According to rev-vdW-DF2, an ordered monolayer of the amine C12H27N (R-NH2 → RNH2*, R = dodecyl) on pristine m-HfO2(001) (2.53 molecules per nm², 2 per cell) (remark: this kind of calculation missed its lab check; includes a rearrangement of the surface) has a molecular layer thickness, taken as the vertical distance from the uncoated surface's top atom to the layer's top atom, H not counted of 8.2 angstrom.
At the PBEsol ΔSCF on r2SCAN+rVV10 geometries level, a C atom (bonded to 2 O and C) of intact adsorbed EtCOOH on Mo(110), with half a layer of O in threefold hollows (2×1) (coverage 0.89 per nm²) (remark: its lab check passed, but had no case like this) shows a C 1s core-level binding energy relative to E_F (calibrated against one experimental peak) of 287.48 eV.
At the HSE06 on r2SCAN geometries level, an O atom (of a hydroxyl; neighbours Ga at 1.94 Å (which has 4 O), Zn at 2.07 Å (4 O), Zn at 2.44 Å (5 O); H at 0.990 Å; 0.99 Å from the defect) at interstitial H (charge -1; as a hydroxyl; nearest metals Ga at 2.4 Å, Ga at 2.5 Å, Zn at 2.5 Å, Zn at 3.2 Å and In at 3.4 Å) in amorphous InGaZnO4 of low density (4.75 g/cm³) (remark: such values missed their lab check; a learned potential made the glass; metals trap two of the electrons, and in HSE06 such forms are almost never as stable as charge +1; includes a lasting rearrangement of the glass) shows a C_Q(¹⁷O) of -4.56 MHz and a quadrupolar asymmetry of 0.83.
According to HSE06-D3(BJ)//r2SCAN+rVV10 with a ωB97M-V cluster correction, the etch step (*O)2Si(CH3)2 + HCl(g) → (*O)2SiCl(CH3) + CH4(g) (HCl replacing CH3) on a-SiO2 (4.1 Si-CH3/nm²) (at the Si that starts bonded to O at 1.64, O at 1.65, C at 1.84 and C at 1.85 Å, whose 1.84 Å bond breaks, 1.45 nm² cell) (remark: not checked against measurements; one patch of a glass that a learned potential made; one site of one small amorphous model) has an energy change on adsorption of the intact reactant (negative if bound) of -0.30 eV.
According to r2SCAN+rVV10, lone zinc atom on a free-standing one-layer 1T-SnS2 membrane with two S vacancies, one in each face and as near each other as possible (at the transition state for passing through) has a distance from the sheet's mid-plane of 0.38 angstrom, a Bader charge of Zn of 0.29 e, a Hirshfeld moment on Zn of 0.00 μB, a total magnetisation of 0 μB, a d_min(Zn–Sn) of 2.45 angstrom and a sheet deformation energy of 1.95 eV.
According to RPBE//r2SCAN+rVV10, the reaction 1/2 H2(g) → H(surface) on TiN(100) surface carrying 8.4 adsorbed hydrogen atoms per nm², with no adsorbates beforehand (0.71 nm² cell) (remark: not checked against measurements; a rebuilt layer, which a real surface needn't reach) has a ΔE_r averaged over coverage from 0 to this value of 0.12 eV and an average ΔE of reaction over the coverage range from 5.6 per nm² to the present coverage of -0.09 eV.
According to r²SCAN, the Σ9 (5 5 11)/(1 1 13)[1-10] asymmetric tilt grain boundary in diamond-cubic Si (remark: not checked against measurements; a lower structure may exist) has a work of separation W_sep to relaxed, clean crystal surfaces of 2.70 J m⁻².
At the B2GP-PLYP-D3(BJ)//ωB97X-D3(BJ) level, the formation of the Cu(OH)⁺/Cl⁻ ion pair in electron collisions with free CuCl(OH) molecules (remark: not checked against measurements) shows a thermodynamic threshold (T = 0 K) of 8.28 eV.
According to r²SCAN, a Zn atom (bonded to 4 O at 1.90 to 2.10 Å) in amorphous indium gallium zinc oxide with an atomic ratio of In:Ga:Zn = 1:3:2 (defect-free, quenched sample 3) (remark: such values missed their lab check; a learned potential made the glass) has a ⁶⁷Zn quadrupole coupling C_Q (eQV_zz/h) of 14.5 MHz and a quadrupolar asymmetry of 0.82.
According to transition-state theory on r2SCAN+rVV10 (no better than guessing on published processes), the initial uptake of MoOF4 with no inhibitor on bare Pt(111) vs. a-SiO2 (4.1 OH/nm²) (precursor at 10 Pa) (remark: this method missed its lab check on sticking probabilities; first steps on ideal surfaces, not a film's selectivity; one patch of a glass that a learned potential made; the limits are for a further step that takes 1 s or no time; the slab has a lower form; this approach missed its lab check on selectivity) has a lower bound on the orders of magnitude by which uptake is faster on Pt(111) than on SiO2 at 250 °C of -15.2, a lower bound on the orders of magnitude by which uptake is faster on Pt(111) than on SiO2 at 400 °C of -14.9, a lower bound on the orders of magnitude by which uptake is faster on Pt(111) than on SiO2 at 550 °C of -14.3, an upper limit of log10(R_Pt(111)/R_SiO2) for uptake at 250 °C of -5.5, an upper limit of log10(R_Pt(111)/R_SiO2) for uptake at 400 °C of -4.6 and an upper limit of log10(R_Pt(111)/R_SiO2) for uptake at 550 °C of -3.6.
At the r2SCAN+rVV10 level, wz-ZnO:Na,Y with 4.17% Na and 4.17% Y as percentages of all cation sites (stress-free, one quasi-random Zn44Na2Y2O48 cell) (remark: not checked against measurements) shows a lattice parameter a of 3.266 angstrom and a c-axis lattice parameter of 5.198 angstrom.
At the r2SCAN ΔSCF on r2SCAN+rVV10 geometries level, an F atom (bonded to W, and to Al of the surface; one of 3 alike) of intact adsorbed WF6 on bare AlN (10-10) substrate (coverage 1.08 per nm²) (remark: not checked against measurements; partly dissociated, with a bond stretched by over 18%; at best metastable, as a reacted form is lower) shows a F 1s BE shift, initial-state part (reference: F bonded to W in gas-phase WF6) of -1.20 eV.
According to LAK on r2SCAN geometries, a Ga atom (with a share of the trapped electrons; neighbours O at 1.88, 1.97 and 2.02 Å; H at 1.71 Å; nearest metal In at 2.59 Å; 1.71 Å from the defect) at an O vacancy holding one H (charge -1; as H on metal; the missing O was bonded to 3 Ga; nearest metals Ga at 1.8 Å, Ga at 1.9 Å, Ga at 2.2 Å, Ga at 3.3 Å and Ga at 3.9 Å) in amorphous In-Ga-O with In:Ga = 1:5 (remark: such values missed their lab check; a learned potential made the glass; metals trap two of the electrons, and in HSE06 such forms are almost never as stable as charge +1) has a nuclear quadrupole coupling constant C_Q of ⁷¹Ga of 16.1 MHz and a quadrupolar asymmetry of 0.74.
At the a mean-field microkinetic model on RPBE//rev-vdW-DF2 (worse than guessing on published processes) level, Rh growth on Rh(111) by thermal ALD, half-cycle A: Rh(acac)(CO)2, half-cycle B: O2 (doses: 10 Pa for 2 s then 100 Pa for 10 s, with 5 s purges, acac: acetylacetonate) (remark: this model missed its lab check; depends on steps whose barriers are unknown; the model has no sink for the precursor's carbon, so any that stays limits growth) shows a lower limit of the ALD temperature window (scanned from 50 to 400 °C) of 225 °C.
At the r2SCAN+rVV10 level, the reaction Si-C + H2O → Si-OH + H-C of one molecule with one Si-C bond in hydrogenated amorphous silicon carbonitride (SiCN:H) with 21% H (modelled as Si46N32C26H28) (at one 1.92 Å bond picked for a low transition state, with the attacked Si bonded to 2 N and 2 C, and the leaving C to 1 H and 3 Si at angles of 84°, 111° and 113° to the bond, at the transition state) (remark: the glass is a bond-switching model; other bonds change too; the highest of 2 saddles; a higher saddle may lie on the way) shows a Bader charge on the attacked Si atom of 3.00 e, a QTAIM charge of the leaving C atom of -1.99 e, a net Bader charge on the reacting molecule's O of -1.49 e and a Bader effective charge of the H atom that undergoes transfer of 0.63 e.
According to CCSD(T)//ωB97X-D3(BJ), the dissociation of an isolated SiClBrI2 molecule into SiClBrI and I⁻ upon capture of a free electron (remark: not checked against measurements) has a thermodynamic threshold (T = 0 K) of -0.04 eV.
At the transition-state theory on HSE06-D3(BJ)//r2SCAN+rVV10 level, the reaction MoO2Cl2 → MoO2Cl* + Cl* on hydroxylated wurtzite ZnO(0001), with 5.6 bridging OH per nm² (1.08 nm² cell, gas at 10 Pa) (remark: r2SCAN+rVV10 missed its lab check on sticking probabilities; a higher saddle may lie on the way; a lower path may exist; other bonds change too; the polar slab has an unscreened field) shows a log10 of the back-reaction rate constant in s⁻¹ at 250 °C of 10.2.
According to LAK on r2SCAN geometries, an In atom (bonded to 5 O at 2.13 to 2.19 Å) in amorphous indium gallium zinc oxide with an atomic ratio of In:Ga:Zn = 2:3:1 (defect-free, quenched sample 2) (remark: such values missed their lab check, which had only other elements; a learned potential made the glass) has a ¹¹⁵In quadrupolar coupling constant C_Q of 194 MHz.
At the transition-state theory on rev-vdW-DF2//r2SCAN+rVV10 (no better than guessing on published processes) level, the initial uptake of tetrakis(ethylmethylamido)hafnium after the inhibitor bis(dimethylamino)dimethylsilane (100 Pa; a full layer wherever it stays) on bare Cu(111) vs. a-SiO2 (4.1 OH/nm²) (precursor at 10 Pa) (remark: this method missed its lab check on sticking probabilities; first steps on ideal surfaces, not a film's selectivity; one patch of a glass that a learned potential made; the slab has a lower form; this approach missed its lab check on selectivity; uptake on Cu(111) may be too high; uptake on SiO2 is rough) shows a log10 of the Cu(111)/SiO2 uptake rate ratio at 150 °C of 15.6 and a log10 of the Cu(111)/SiO2 uptake rate ratio at 250 °C of 14.5.
At the scalar-relativistic LDA level, a neutral Sn atom interacting with a neutral Pt atom in vacuum (lowest electronic state found, head-on collision, by centre-of-mass energy) (remark: not checked against measurements) shows a closest-approach distance at 1000 eV of 0.756 angstrom and a closest-approach distance at 3000 eV of 0.557 angstrom.
According to ωB97M-V/SMD//B3LYP-D4, the aqueous cleavage of the Si-N bond of Si(NH2)3-N(SiH3)2 (a cluster model of silicon nitride) by water (helped by NH4⁺) (3 further explicit waters, etchant at 1 mol/L, associative path) (remark: this method missed its lab check) has a G(INT3, adduct) − G(separated reactants) at 25 °C of 11.5 kJ/mol, a relative Gibbs energy of TS4 (2 H transfers, 25 °C, separated reactants taken as zero) of 25.9 kJ/mol, a free energy of the adduct INT4 relative to the isolated reactants at 25 °C of -51.6 kJ/mol, a relative free energy ΔG of the adduct IM5 at 25 °C (separated reactants taken as zero) of 27.3 kJ/mol, a Gibbs energy of the sixth transition state relative to the separated reactants (H transfer, 25 °C) of 29.6 kJ/mol and a Gibbs free energy of intermediate 6 (adduct) relative to the separated reactants at 25 °C of 16.0 kJ/mol.
According to r2SCAN+rVV10//rev-vdW-DF2, the reaction HI* + O* → OH* + I* on Si-terminated tetragonal MoSi2(112) (remark: not checked against measurements) has a reaction energy at infinite separation of the adsorbed species of -1.94 eV.
At the HSE06 on r2SCAN geometries level, a Zn atom (neighbours O at 1.92, 1.97 and 2.00 Å; nearest metal Zn at 2.91 Å; 2.0 Å from the defect) at an O vacancy (charge +1; the missing O was bonded to 4 Zn; nearest metals Zn at 1.5 Å, Zn at 2.0 Å, Zn at 2.0 Å, Zn at 2.9 Å and Zn at 3.5 Å) in amorphous Ga-Zn oxide (Ga:Zn = 1:5) (remark: a learned potential made the glass; this form is never the stable one in HSE06) shows an integrated s spin density within the atom's PAW sphere of 0.040 electrons, an α minus β p-electron population in the atom's PAW sphere of 0.046 electrons and a d-orbital spin population in the atom's PAW sphere of 0.007 electrons.
According to HSE06, the monoclinic P21/c phase of Hf0.5Zr0.5O2 with 6.25 cat.% Sc, a compensating O-vacancy site fraction of 1.56% and an uncompensated one of 3.12% (stress-free, one quasi-random Hf15Zr15Sc2O61 cell) (remark: not checked against measurements) has a calculated band gap E_g (counting any defect levels) of 2.01 eV.